compound & symmetry & theory & atomic volume [Å^3/atom] \\
\hline
monoclinic iron cobalt ruthenium antimonide Fe$_2$CoRuSb$_8$ & P2/m, No. 10 & r2SCAN meta-GGA & 20.7 \\